Relaxed structures from a DFT study of these cases:
- a regular Ge-Ge bond with added NH near the interface of GeO2 on Ge(001)
- a regular Ge-Ge bond near the interface of GeO2 on Ge(001)

They can include metastable forms and reference structures, such as a clean host or a free molecule. Learned potentials proposed many of the starting structures, and made any amorphous part.

A periodic cell (Ge124H7NO63, charge -2), relaxed in r2SCAN:
195
Lattice="11.3532 0 0 0 11.3532 0 0.4811 -0.3806 28.5721" pbc="T T T"
H 4.342 9.293 0.042
O 5.002 4.84 0.106
O 5.8 0.558 0.558
O 3.157 2.839 0.811
O 8.584 8.251 0.774
H 11.138 5.433 0.986
Ge 7.21 1.371 1.298
Ge 2.036 7.445 1.284
Ge 9.767 9.491 1.316
Ge 1.971 1.666 1.457
Ge 4.279 4.037 1.512
Ge 10.18 4.37 1.522
Ge 3.864 9.183 1.472
Ge 7.454 7.134 1.641
Ge 8.607 11.204 2.649
Ge 2.949 5.645 2.748
Ge 0.201 8.411 2.652
Ge 3.061 11.191 2.698
Ge 0.181 2.77 2.757
Ge 5.919 2.794 2.819
Ge 5.737 8.373 2.843
Ge 8.741 5.612 3.007
Ge 10.078 1.279 4.086
Ge 1.533 9.897 4.139
Ge 4.496 1.264 4.153
Ge 1.554 4.212 4.195
Ge 7.19 9.87 4.168
Ge 7.266 4.18 4.301
Ge 4.406 6.925 4.27
Ge 10.218 7.055 4.252
Ge 3.027 2.734 5.526
Ge 8.716 2.706 5.594
Ge 2.97 8.442 5.571
Ge 8.685 8.464 5.559
Ge 0.131 11.276 5.582
Ge 0.202 5.601 5.68
Ge 5.825 5.559 5.702
Ge 5.859 11.267 5.656
Ge 1.589 1.346 6.979
Ge 7.296 1.322 7.047
Ge 4.403 4.114 7.049
Ge 10.112 4.149 7.03
Ge 7.283 7.034 7.013
Ge 4.409 9.834 7.02
Ge 10.085 9.857 7.014
Ge 1.611 7.029 7.057
Ge 3.001 -0.077 8.417
Ge 5.851 2.723 8.447
Ge 0.195 2.752 8.444
Ge 3.012 5.582 8.45
Ge 8.683 5.588 8.419
Ge 0.159 8.441 8.433
Ge 5.854 8.431 8.443
Ge 8.695 -0.102 8.459
Ge 7.265 4.171 9.835
Ge 10.089 7.016 9.846
Ge 1.598 9.846 9.841
Ge 4.43 1.319 9.867
Ge 10.14 1.3 9.851
Ge 1.599 4.178 9.885
Ge 4.442 6.993 9.857
Ge 7.263 9.853 9.883
Ge 8.701 2.739 11.206
Ge 0.215 -0.099 11.281
Ge 5.834 -0.096 11.301
Ge 3.018 2.736 11.29
Ge 5.832 5.554 11.269
Ge 11.526 5.633 11.261
Ge 8.672 8.417 11.294
Ge 3.056 8.461 11.259
Ge 10.11 4.153 12.606
Ge 1.683 1.257 12.716
Ge 7.275 1.37 12.66
Ge 4.445 4.145 12.737
Ge 7.194 6.995 12.689
Ge 1.628 7.051 12.669
Ge 10.144 9.82 12.687
Ge 4.379 9.912 12.762
Ge 8.743 -0.035 14.018
Ge 11.557 2.728 13.966
Ge 8.587 5.478 13.995
Ge 3.002 5.615 14.092
Ge 5.77 8.418 14.135
Ge 11.564 8.401 14.143
Ge 5.856 2.699 14.177
Ge 2.822 11.067 14.314
Ge 10.114 6.777 15.291
Ge 10.306 1.24 15.439
Ge 1.644 4.083 15.428
Ge 7.337 9.844 15.366
Ge 4.449 1.175 15.539
Ge 7.266 4.159 15.582
Ge 4.232 7.09 15.646
Ge 0.846 9.648 16.229
Ge 9.018 8.517 16.514
Ge 9.031 2.868 16.731
Ge 11.335 5.255 16.739
Ge 3.35 2.98 16.85
Ge 5.621 5.497 16.899
Ge 5.929 11.083 16.892
Ge 0.929 0.711 16.962
N 10.517 9.395 17.102
Ge 2.706 8.319 17.349
O 10.142 4.093 17.355
O 4.526 4.197 17.428
H 10.259 10.33 17.413
H 6.767 0.573 17.856
H 0.547 5.867 17.999
O 8.242 8.269 18.113
O 8.493 2.15 18.286
O 2.601 2.559 18.424
O 6.173 6.301 18.391
Ge 4.544 9.675 18.36
O 11.166 0.539 18.452
O 2.141 7.258 18.766
O 3.878 11.091 19.239
O 6.829 3.914 19.585
O 10.631 7.351 19.627
Ge 9.196 8.375 19.58
O 5.408 8.756 19.642
O 1.116 9.613 19.582
Ge 8.322 2.997 19.788
Ge 6.362 7.301 19.817
Ge 11.203 10.806 19.793
Ge 0.939 7.899 19.871
Ge 2.732 3.087 20.068
O 9.666 9.991 20.108
O 9.716 3.97 20.182
O 3.95 4.316 20.291
O 1.229 3.854 20.513
O 7.92 7.687 20.572
Ge 5.621 4.473 20.736
Ge 3.982 0.266 20.881
O 0.436 0.397 21.126
O 3.005 1.693 21.087
O 8.089 1.88 21.119
O 5.815 6.174 21.107
O 5.641 0.636 21.323
Ge 11.038 3.86 21.31
O 1.262 7.58 21.572
O 3.457 10.314 21.916
Ge 6.612 1.886 22.054
O 5.909 3.488 22.164
O 10.915 5.321 22.228
O 10.765 2.618 22.497
O 5.634 8.464 22.544
Ge 11.317 0.977 22.673
Ge 0.402 6.707 22.821
Ge 4.381 9.544 23.169
O 10.058 -0.051 23.264
O 10.398 7.55 23.6
O 7.017 1.5 23.7
O 3.392 2.863 23.65
O 7.661 6.405 23.671
Ge 6.07 7.169 23.671
O 1.296 0.942 23.812
O 4.612 6.155 23.906
H 3.859 3.629 24.005
O 1.647 6.285 23.99
O 3.189 8.66 24.096
O 5.003 10.834 24.181
Ge 6.554 0.108 24.628
Ge 2.086 2.264 24.631
Ge 9.185 6.721 24.578
Ge 3.164 6.975 24.552
O 7.902 10.34 24.637
Ge 9.505 -0.295 24.904
O 0.947 3.566 24.855
O 9.984 5.258 25.131
O 5.979 8.198 25.115
O 10.446 9.763 25.585
H 9.482 0.96 25.751
Ge 11.22 4.343 25.968
O 8.683 7.631 26.001
O 2.783 1.608 26.098
O 6.412 0.702 26.275
O 3.113 6.758 26.294
Ge 7.033 8.007 26.475
O 1.675 10.253 26.452
O 10.384 3.03 26.792
O 0.473 7.762 26.929
Ge 11.527 9.475 26.896
Ge 2.638 0.195 27.095
O 0.868 5.133 27.18
O 6.355 6.609 27.267
Ge 1.753 6.65 27.426
O 6.857 9.453 27.447
O 4.179 10.803 27.461
Ge 5.922 10.954 27.529
O 8.108 4.364 27.644
Ge 9.35 3.242 28.207
Ge 6.94 5.432 28.429
O 10.815 9.951 28.426
O 1.761 0.648 28.537
O 8.599 1.664 28.497

A periodic cell (Ge124H7NO63), relaxed in r2SCAN:
195
Lattice="11.3532 0 0 0 11.3532 0 0.4811 -0.3806 28.5721" pbc="T T T"
O 5.011 4.829 0.111
H 4.364 9.266 0.056
O 5.798 0.552 0.594
O 3.165 2.826 0.825
O 8.582 8.233 0.79
H 11.154 5.421 1.02
Ge 7.217 1.367 1.309
Ge 2.033 7.434 1.277
Ge 9.765 9.477 1.312
Ge 1.97 1.651 1.442
Ge 4.285 4.027 1.514
Ge 10.186 4.352 1.521
Ge 3.868 9.162 1.48
Ge 7.455 7.112 1.651
Ge 2.947 5.635 2.744
Ge 0.201 8.397 2.651
Ge 3.061 11.175 2.695
Ge 8.61 11.191 2.651
Ge 0.184 2.75 2.757
Ge 5.922 2.787 2.827
Ge 5.739 8.354 2.854
Ge 8.747 5.591 3.014
Ge 10.079 1.262 4.089
Ge 1.534 9.879 4.141
Ge 4.495 1.251 4.151
Ge 1.556 4.198 4.191
Ge 7.192 9.858 4.168
Ge 7.268 4.168 4.311
Ge 4.403 6.907 4.274
Ge 10.221 7.041 4.256
Ge 3.028 2.722 5.526
Ge 8.716 2.689 5.599
Ge 2.968 8.423 5.576
Ge 8.684 8.451 5.561
Ge 0.127 11.255 5.585
Ge 5.822 5.544 5.707
Ge 0.205 5.584 5.681
Ge 5.859 11.254 5.656
Ge 1.582 1.333 6.969
Ge 10.11 4.136 7.031
Ge 7.279 7.024 7.012
Ge 4.409 9.821 7.017
Ge 10.083 9.838 7.027
Ge 7.295 1.306 7.053
Ge 4.405 4.097 7.056
Ge 1.613 7.005 7.067
Ge 2.989 -0.092 8.4
Ge 0.193 2.735 8.441
Ge 8.678 5.578 8.414
Ge 0.153 8.411 8.444
Ge 5.848 8.417 8.444
Ge 8.698 -0.111 8.47
Ge 5.855 2.711 8.457
Ge 3.019 5.562 8.467
Ge 4.408 1.301 9.85
Ge 7.267 4.171 9.839
Ge 1.597 9.832 9.831
Ge 10.137 1.304 9.865
Ge 1.591 4.153 9.889
Ge 4.448 6.982 9.873
Ge 10.084 6.981 9.859
Ge 7.266 9.832 9.881
Ge 8.708 2.759 11.223
Ge 0.207 -0.127 11.274
Ge 5.819 -0.107 11.267
Ge 3.028 2.731 11.298
Ge 5.847 5.549 11.289
Ge 11.512 5.584 11.283
Ge 3.019 8.428 11.257
Ge 8.672 8.392 11.298
Ge 7.226 1.389 12.603
Ge 1.641 1.266 12.704
Ge 10.119 4.128 12.685
Ge 4.433 4.155 12.747
Ge 1.585 7.029 12.675
Ge 7.235 6.964 12.717
Ge 4.434 9.821 12.715
Ge 10.15 9.798 12.684
Ge 8.657 -0.062 13.905
Ge 11.574 2.694 14.069
Ge 8.668 5.528 14.083
Ge 2.972 5.607 14.099
Ge 3.09 -0.092 14.183
Ge 5.871 2.736 14.166
Ge 5.782 8.363 14.152
Ge 11.583 8.421 14.18
Ge 7.288 9.888 15.323
Ge 10.039 1.294 15.363
Ge 1.62 4.123 15.496
Ge 10.129 6.873 15.476
Ge 7.254 4.199 15.594
Ge 4.257 7.036 15.648
Ge 4.53 1.272 15.653
Ge 1.684 9.883 15.652
Ge 8.911 8.648 16.586
Ge 8.928 2.897 16.806
Ge 11.248 11.124 16.772
Ge 6 -0.225 16.93
Ge 3.318 3.028 16.916
Ge 11.329 5.261 16.881
Ge 5.624 5.484 16.931
N 10.395 9.547 17.227
Ge 2.926 8.443 17.29
H 11.122 8.838 17.285
O 10.118 4.064 17.355
O 4.505 4.219 17.494
H 6.901 0.618 17.831
H 0.539 5.71 18.209
O 8.108 8.454 18.168
O 8.47 2.127 18.343
O 6.265 6.36 18.326
O 11.235 0.588 18.358
O 2.529 2.498 18.405
Ge 4.678 9.721 18.428
O 1.954 7.52 18.537
O 3.936 -0.252 19.258
O 10.586 7.547 19.476
O 6.766 3.88 19.584
Ge 9.111 8.51 19.617
O 5.424 8.735 19.701
O 1.043 9.809 19.714
Ge 8.268 2.992 19.847
Ge 6.371 7.265 19.832
Ge 0.881 8.078 19.833
Ge 11.072 10.957 19.796
Ge 2.635 3 20.076
O 9.665 3.969 20.182
O 9.561 10.117 20.175
O 3.889 4.2 20.284
O 1.16 3.81 20.508
O 7.923 7.658 20.589
Ge 5.548 4.422 20.744
Ge 3.962 0.245 20.922
O 11.461 0.775 21.004
O 5.733 6.134 21.043
O 2.875 1.591 21.077
O 8.057 1.886 21.181
O 5.604 0.683 21.339
Ge 10.979 3.899 21.331
O 1.249 7.618 21.48
O 3.474 10.251 21.908
Ge 6.578 1.897 22.121
O 10.874 5.448 22.084
O 5.885 3.506 22.2
O 10.7 2.782 22.639
O 5.661 8.432 22.577
Ge 11.196 1.108 22.685
Ge 0.411 6.754 22.771
Ge 4.397 9.51 23.186
O 10.001 0.007 23.266
O 3.393 2.81 23.599
O 10.433 7.585 23.603
O 1.241 0.971 23.734
O 7.693 6.423 23.698
Ge 6.1 7.176 23.748
O 6.985 1.509 23.756
O 4.652 6.146 23.945
O 1.684 6.268 23.876
H 3.914 3.524 23.987
O 3.202 8.635 24.111
O 5 10.831 24.165
Ge 3.17 6.942 24.539
Ge 2.091 2.231 24.6
Ge 9.229 6.738 24.59
Ge 6.542 0.092 24.664
O 7.9 10.338 24.659
Ge 9.496 -0.281 24.922
O 1.022 3.575 24.899
O 10.044 5.264 25.087
O 6.009 8.224 25.168
O 10.477 9.787 25.559
H 9.47 0.963 25.783
O 2.809 1.521 26.029
Ge 11.234 4.326 25.968
O 8.727 7.636 26.023
O 6.395 0.682 26.307
O 3.074 6.701 26.273
Ge 7.081 8.014 26.516
O 1.702 10.189 26.483
O 10.376 3.014 26.771
O 11.799 7.737 26.916
Ge 11.523 9.455 26.889
Ge 2.65 0.157 27.088
O 0.832 5.119 27.219
O 6.386 6.609 27.281
Ge 1.727 6.632 27.42
O 6.896 9.451 27.499
O 4.184 10.775 27.504
O 8.123 4.358 27.647
Ge 5.927 10.933 27.567
Ge 9.36 3.226 28.198
Ge 6.952 5.416 28.434
O 10.805 9.931 28.419
O 1.765 0.663 28.511
O 8.604 1.654 28.507

A periodic cell (Ge124H7NO63, charge -1, net moment 1 μB), relaxed in r2SCAN:
195
Lattice="11.3532 0 0 0 11.3532 0 0.4811 -0.3806 28.5721" pbc="T T T"
H 4.334 9.283 0.048
O 4.997 4.823 0.103
O 5.78 0.569 0.568
O 3.148 2.823 0.816
O 8.574 8.234 0.777
H 11.132 5.425 1.003
Ge 7.203 1.366 1.301
Ge 2.027 7.436 1.285
Ge 9.757 9.475 1.314
Ge 1.961 1.65 1.456
Ge 4.27 4.023 1.509
Ge 10.172 4.357 1.523
Ge 3.856 9.17 1.477
Ge 7.445 7.117 1.645
Ge 8.595 11.189 2.645
Ge 2.938 5.631 2.744
Ge 0.19 8.395 2.651
Ge 3.049 11.176 2.702
Ge 0.169 2.753 2.755
Ge 5.909 2.784 2.821
Ge 5.728 8.357 2.845
Ge 8.732 5.595 3.012
Ge 10.065 1.263 4.084
Ge 1.519 9.878 4.14
Ge 4.486 1.25 4.151
Ge 1.544 4.196 4.19
Ge 7.18 9.856 4.164
Ge 7.254 4.166 4.305
Ge 4.393 6.908 4.268
Ge 10.209 7.039 4.253
Ge 3.015 2.718 5.522
Ge 8.701 2.688 5.593
Ge 2.956 8.423 5.57
Ge 8.673 8.449 5.555
Ge 0.114 11.257 5.58
Ge 5.81 5.543 5.701
Ge 0.191 5.581 5.677
Ge 5.847 11.25 5.653
Ge 1.576 1.325 6.969
Ge 7.28 1.305 7.047
Ge 4.389 4.096 7.047
Ge 10.099 4.131 7.025
Ge 7.271 7.019 7.005
Ge 4.396 9.817 7.013
Ge 10.064 9.842 7.016
Ge 1.597 7.006 7.056
Ge 2.99 -0.094 8.409
Ge 0.177 2.722 8.431
Ge 5.837 2.707 8.447
Ge 8.669 5.574 8.409
Ge 0.143 8.423 8.425
Ge 5.838 8.412 8.432
Ge 2.997 5.558 8.452
Ge 8.671 11.234 8.466
Ge 7.253 4.158 9.827
Ge 4.435 6.974 9.85
Ge 10.071 7.001 9.836
Ge 1.586 9.829 9.827
Ge 4.415 1.3 9.865
Ge 10.122 1.284 9.851
Ge 1.579 4.139 9.872
Ge 7.232 9.832 9.885
Ge 8.684 2.731 11.204
Ge 11.501 5.594 11.233
Ge 3.035 8.435 11.24
Ge 0.198 -0.126 11.268
Ge 5.805 -0.113 11.313
Ge 3.009 2.717 11.291
Ge 5.824 5.538 11.266
Ge 8.651 8.4 11.285
Ge 10.087 4.149 12.611
Ge 1.619 6.995 12.617
Ge 1.635 1.253 12.709
Ge 7.266 1.353 12.652
Ge 4.432 4.13 12.731
Ge 7.185 6.98 12.687
Ge 10.129 9.8 12.673
Ge 4.35 9.863 12.768
Ge 8.749 -0.033 14.007
Ge 11.537 2.734 13.974
Ge 8.573 5.474 14.009
Ge 2.996 5.605 14.081
Ge 11.538 8.315 14.067
Ge 5.773 8.405 14.139
Ge 5.832 2.674 14.162
Ge 2.83 11.112 14.312
Ge 10.11 6.761 15.322
Ge 7.347 9.848 15.341
Ge 10.286 1.259 15.448
Ge 1.639 4.085 15.428
Ge 4.447 1.181 15.605
Ge 7.239 4.136 15.573
Ge 4.233 7.077 15.631
Ge 1.006 9.604 16.027
Ge 9.103 8.602 16.469
Ge 9.008 2.877 16.742
Ge 11.341 5.246 16.767
Ge 3.348 3.014 16.881
Ge 5.625 5.492 16.886
N 10.664 9.489 16.89
Ge 5.974 11.086 16.895
Ge 0.876 0.726 17.032
Ge 2.772 8.353 17.341
O 10.135 4.089 17.362
H 10.45 10.344 17.399
O 4.502 4.238 17.48
H 6.809 0.592 17.845
H 0.56 5.842 18.031
O 8.351 8.512 18.088
O 8.48 2.154 18.294
O 6.325 6.378 18.267
O 2.535 2.569 18.417
Ge 4.594 9.696 18.364
O 11.088 0.495 18.452
O 2.133 7.33 18.737
O 3.908 -0.254 19.234
O 6.792 3.904 19.567
O 10.654 7.412 19.552
Ge 9.204 8.41 19.604
O 5.415 8.735 19.632
O 1.117 9.683 19.624
Ge 8.295 3.004 19.795
Ge 6.361 7.271 19.777
Ge 0.949 7.959 19.871
Ge 11.182 10.845 19.866
Ge 2.683 3.054 20.085
O 9.686 3.978 20.189
O 9.68 9.996 20.213
O 3.911 4.273 20.294
O 1.187 3.818 20.535
O 7.928 7.638 20.512
Ge 5.583 4.442 20.729
Ge 3.989 0.251 20.889
O 5.759 6.156 21.023
O 0.366 0.554 21.115
O 2.976 1.653 21.081
O 8.075 1.888 21.127
O 5.64 0.644 21.325
Ge 10.996 3.882 21.335
O 1.251 7.62 21.566
O 3.472 10.278 21.895
Ge 6.605 1.888 22.074
O 5.9 3.492 22.169
O 10.892 5.387 22.175
O 10.718 2.687 22.57
O 5.652 8.447 22.567
Ge 11.282 1.045 22.713
Ge 0.403 6.734 22.821
Ge 4.387 9.529 23.17
O 10.052 -0.027 23.278
O 3.403 2.86 23.647
O 10.409 7.571 23.62
O 7.007 1.505 23.716
O 7.673 6.425 23.695
Ge 6.084 7.187 23.734
O 1.288 0.971 23.811
O 4.635 6.159 23.937
H 3.904 3.596 24.017
O 1.663 6.278 23.957
O 3.196 8.652 24.102
O 4.998 10.841 24.159
Ge 6.546 0.102 24.636
Ge 2.103 2.271 24.645
Ge 9.202 6.733 24.602
Ge 3.168 6.965 24.558
O 7.898 10.34 24.633
Ge 9.495 -0.291 24.918
O 0.978 3.582 24.88
O 10.007 5.261 25.119
O 5.992 8.228 25.16
O 10.438 9.767 25.588
H 9.463 0.96 25.77
Ge 11.224 4.34 25.979
O 8.698 7.629 26.032
O 2.805 1.595 26.098
O 6.403 0.689 26.282
O 3.101 6.738 26.295
O 1.668 10.253 26.442
Ge 7.052 8.013 26.516
O 10.379 3.024 26.787
O 0.472 7.759 26.916
Ge 11.524 9.472 26.894
Ge 2.641 0.182 27.093
O 0.849 5.133 27.206
O 6.358 6.608 27.282
Ge 1.743 6.647 27.431
O 6.878 9.458 27.487
O 4.177 10.776 27.459
Ge 5.918 10.946 27.543
O 8.105 4.356 27.641
Ge 9.346 3.232 28.204
Ge 6.935 5.415 28.433
O 10.815 9.937 28.43
O 1.759 0.634 28.533
O 8.593 1.655 28.499

A periodic cell (Ge124H7NO63, charge -1, net moment 1 μB), relaxed in r2SCAN:
195
Lattice="11.3532 0 0 0 11.3532 0 0.4811 -0.3806 28.5721" pbc="T T T"
O 4.994 4.814 0.117
H 4.36 9.273 0.066
O 5.777 0.531 0.571
O 3.151 2.81 0.823
O 8.573 8.21 0.779
H 11.129 5.4 0.999
Ge 7.193 1.345 1.302
Ge 2.023 7.418 1.258
Ge 9.758 9.45 1.313
Ge 1.969 1.634 1.468
Ge 4.266 4.014 1.523
Ge 10.168 4.336 1.523
Ge 3.854 9.149 1.487
Ge 7.444 7.1 1.659
Ge 0.197 8.378 2.649
Ge 8.601 11.177 2.641
Ge 2.93 5.626 2.748
Ge 3.066 11.164 2.707
Ge 0.173 2.74 2.76
Ge 5.911 2.772 2.828
Ge 5.731 8.35 2.853
Ge 8.739 5.582 3.02
Ge 10.066 1.248 4.088
Ge 1.524 9.868 4.142
Ge 4.487 1.244 4.165
Ge 1.545 4.187 4.199
Ge 7.184 9.849 4.169
Ge 7.257 4.154 4.313
Ge 4.395 6.897 4.273
Ge 10.214 7.035 4.262
Ge 3.024 2.722 5.532
Ge 8.713 2.683 5.597
Ge 2.964 8.417 5.574
Ge 8.678 8.452 5.564
Ge 0.124 11.255 5.582
Ge 5.819 5.542 5.706
Ge 0.2 5.58 5.687
Ge 5.859 11.249 5.662
Ge 1.577 1.331 6.976
Ge 10.103 4.133 7.034
Ge 7.274 7.02 7.016
Ge 4.404 9.815 7.019
Ge 10.069 9.849 7.028
Ge 7.292 1.307 7.058
Ge 4.398 4.101 7.062
Ge 1.609 7.005 7.071
Ge 2.992 -0.088 8.403
Ge 0.193 2.739 8.44
Ge 8.677 5.582 8.417
Ge 0.148 8.427 8.428
Ge 5.85 8.419 8.444
Ge 8.693 -0.098 8.486
Ge 5.856 2.719 8.453
Ge 3.022 5.572 8.472
Ge 7.265 4.172 9.844
Ge 10.084 7.003 9.849
Ge 1.584 9.842 9.824
Ge 4.418 1.306 9.852
Ge 10.135 1.324 9.879
Ge 1.589 4.157 9.89
Ge 4.453 6.99 9.882
Ge 7.252 9.839 9.894
Ge 8.71 2.783 11.245
Ge 3.013 8.447 11.241
Ge 0.206 -0.112 11.275
Ge 5.815 -0.093 11.293
Ge 3.037 2.734 11.293
Ge 5.856 5.553 11.295
Ge 11.518 5.615 11.263
Ge 8.674 8.408 11.299
Ge 7.25 1.387 12.633
Ge 1.64 1.281 12.705
Ge 4.434 4.158 12.747
Ge 10.106 4.205 12.685
Ge 1.603 7.034 12.663
Ge 7.239 6.982 12.721
Ge 10.14 9.826 12.69
Ge 4.375 9.853 12.721
Ge 8.68 -0.048 13.969
Ge 0.238 2.772 14.007
Ge 2.981 5.616 14.101
Ge 8.693 5.604 14.141
Ge 0.245 8.437 14.142
Ge 5.737 8.374 14.095
Ge 3.03 -0.092 14.239
Ge 5.875 2.743 14.163
Ge 10.135 1.372 15.337
Ge 7.243 9.835 15.29
Ge 1.631 4.128 15.495
Ge 10.227 6.942 15.525
Ge 7.263 4.207 15.59
Ge 4.282 7.039 15.631
Ge 4.534 1.271 15.653
Ge 1.633 9.806 15.71
Ge 8.906 8.668 16.567
Ge 11.276 -0.175 16.781
Ge 8.954 2.919 16.775
Ge 3.34 3.033 16.904
Ge 11.365 5.267 16.907
Ge 5.642 5.494 16.925
Ge 5.992 11.099 16.908
O 10.058 4.16 17.347
Ge 2.946 8.386 17.295
N 9.936 10.021 17.276
O 4.508 4.241 17.482
H 9.244 10.637 17.709
H 6.913 0.566 17.814
O 8.141 8.359 18.161
O 8.515 2.107 18.309
H 0.588 5.628 18.254
O 11.364 0.59 18.405
O 2.571 2.501 18.408
O 6.22 6.344 18.364
Ge 4.677 9.705 18.428
O 2.057 7.387 18.547
O 3.936 11.089 19.259
O 10.62 7.483 19.376
O 6.815 3.877 19.566
Ge 9.165 8.456 19.595
O 1.114 9.699 19.568
O 5.472 8.754 19.706
Ge 8.305 2.966 19.815
Ge 6.406 7.276 19.84
Ge 0.918 7.979 19.76
Ge 11.191 10.878 19.787
Ge 2.697 3.019 20.068
O 9.719 3.917 20.152
O 9.669 10.045 20.186
O 3.935 4.238 20.268
O 1.212 3.811 20.51
O 7.968 7.652 20.596
Ge 5.599 4.429 20.727
Ge 3.989 0.238 20.919
O 11.676 0.581 21.062
O 2.972 1.637 21.094
O 8.08 1.856 21.145
O 5.803 6.133 21.068
O 5.643 0.631 21.336
Ge 11.021 3.853 21.312
O 1.212 7.585 21.442
O 3.469 10.259 21.909
Ge 6.606 1.871 22.094
O 10.872 5.384 22.095
O 5.912 3.478 22.166
O 10.738 2.681 22.563
O 5.652 8.43 22.556
Ge 11.28 1.027 22.686
Ge 0.398 6.719 22.745
Ge 4.391 9.502 23.18
O 10.049 -0.039 23.256
O 10.418 7.551 23.574
O 6.997 1.497 23.737
O 3.406 2.835 23.652
O 7.682 6.4 23.656
Ge 6.089 7.152 23.705
O 1.3 0.942 23.766
O 1.683 6.243 23.835
O 4.64 6.123 23.893
H 3.909 3.56 24.042
O 3.195 8.614 24.093
O 4.998 10.819 24.161
Ge 3.163 6.916 24.51
Ge 6.544 0.083 24.647
Ge 2.096 2.236 24.633
Ge 9.21 6.71 24.562
O 7.897 10.326 24.613
Ge 9.494 -0.303 24.9
O 0.963 3.542 24.864
O 10.005 5.226 25.055
O 5.995 8.183 25.139
O 10.435 9.754 25.566
H 9.461 0.951 25.747
Ge 11.194 4.3 25.951
O 8.703 7.6 25.996
O 2.787 1.562 26.09
O 3.069 6.638 26.233
O 6.401 0.666 26.291
O 1.66 10.235 26.438
Ge 7.059 7.982 26.496
O 10.339 2.992 26.761
O 0.473 7.726 26.824
Ge 11.52 9.436 26.869
Ge 2.636 0.156 27.099
O 0.797 5.101 27.184
O 6.366 6.589 27.28
Ge 1.719 6.603 27.39
O 4.173 10.745 27.445
O 6.888 9.435 27.456
Ge 5.914 10.912 27.545
O 8.101 4.346 27.645
Ge 9.336 3.211 28.2
Ge 6.934 5.403 28.444
O 10.822 9.882 28.414
O 1.768 0.613 28.544
O 8.575 1.639 28.498
